{"compound": "beta-InGaO3(100) surface", "system": "slab thickness = 19.1 Å", "method": "PBEsol", "ionisation energy [eV]": 6.69}